We ran r2SCAN on r2SCAN+rVV10 geometries on a Si atom (in C3H9Si; bonded to 3 C, and to Si of the surface) of reacted SiMe3Cl (split into C3H9Si (on Si) and Cl (on Si)) on adsorbate-free Si(111) (2×2) surface with adatoms and rest atoms (adsorbate coverage of 0.65 per nm²) (remark: the real surface's full reconstruction is left out; other products may be lower) and found that its initial-state Bader charge of Si (no core hole) is 2.33 e, its Si Bader charge (core-hole state, incl. hole charge) is 1.03 e and its adsorbate's uptake of Bader electrons in response to core ionisation (overstates the charge transfer) is 0.96.